r²SCAN run on (111) tetragonal Al2GaZr surface (P4/mmm) finished: surface energy = 0.90 J/m2